Computed values

Q: What does r²SCAN give for CeThPt6 in P4/mmm?
A: The average Ce Bader charge is 1.64 e, the average Th Bader charge is 1.98 e and the average Pt Bader charge is -0.60 e.

Q: What does r²SCAN give for intermetallic Co7Ni9 in Pm-3m?
A: The average Co Bader charge is 0.17 e and the average Ni Bader charge is -0.14 e.

Q: What does r²SCAN give for the europium bismuth vanadium oxide Eu3BiV4O16 in C222?
A: The average Eu Bader charge is 2.21 e, the average Bi Bader charge is 2.16 e, the average V Bader charge is 2.26 e and the average O Bader charge is -1.11 e.

Q: What does r²SCAN give for the cerium nickel sulfide Ce2NiS4 in P21/m?
A: The average Ce Bader charge is 1.88 e, the average Ni Bader charge is 0.43 e and the average S Bader charge is -1.05 e.

Task: estimate the r2SCAN+rVV10 result for C8H11N5 in P-1.
Answer: average H Bader charge 0.10 e

Task: estimate the r²SCAN result for low-temperature Al11Mn4.
Answer: average Al Bader charge 0.90 e

Q: What does r²SCAN give for Cs2RbMgF6 in Fm-3m?
A: The average Cs Bader charge is 0.93 e, the average Rb Bader charge is 0.89 e, the average Mg Bader charge is 1.79 e and the average F Bader charge is -0.76 e.

Task: estimate the r²SCAN result for SrNiN in P4/mmm.
Answer: average Sr Bader charge 1.42 e, average Ni Bader charge 0.04 e and average N Bader charge -1.46 e

Task: estimate the r²SCAN result for intermetallic SrLa2Rh in P63/mmc.
Answer: average Sr Bader charge 0.25 e, average La Bader charge 0.86 e and average Rh Bader charge -1.87 e

Q: What does r²SCAN give for the calcium nickel nitride CaNiN in P42/mmc?
A: The average Ca Bader charge is 1.44 e, the average Ni Bader charge is 0.10 e and the average N Bader charge is -1.54 e.

Task: estimate the r²SCAN result for InCeOSe2 in P4/nmm.
Answer: average Ce Bader charge 2.11 e, average In Bader charge 1.15 e, average O Bader charge -1.29 e and average Se Bader charge -0.99 e

Task: estimate the r²SCAN result for intermetallic Y2ScAg in P4mm.
Answer: average Y Bader charge 0.57 e, average Sc Bader charge 0.73 e and average Ag Bader charge -1.76 e

Task: estimate the r²SCAN result for the potassium europium molybdenum oxide KEu2MoO6 in C2/m.
Answer: average K Bader charge 0.85 e, average Eu Bader charge 1.89 e, average Mo Bader charge 2.72 e and average O Bader charge -1.22 e

Q: What does r²SCAN give for intermetallic HfRuRhSn in I-4m2?
A: The average Hf Bader charge is 1.67 e, the average Ru Bader charge is -1.00 e, the average Rh Bader charge is -1.02 e and the average Sn Bader charge is 0.35 e.